Within r2SCAN, an In atom (bonded to 5 O; 3.96 Å from the defect) at an O vacancy holding one H (charge +1; as H on metal; the missing O was bonded to 1 In and 2 Zn; nearest metals Zn at 1.5 Å, Zn at 1.6 Å, In at 2.5 Å, Ga at 2.9 Å and Zn at 3.4 Å) in amorphous InGaZnO4 of low density (5.53 g/cm³) (remark: not checked against measurements; a learned potential made the glass; without the cell's charged background, about 0.2 eV higher per unit of positive charge; with the core hole its sign may differ) is found to have an initial-state chemical shift of the In 1s binding energy from its mean in the defect-free film of 0.15 eV and an initial-state chemical shift of the In 1s XPS binding energy from the same atom's defect-free value of -0.06 eV.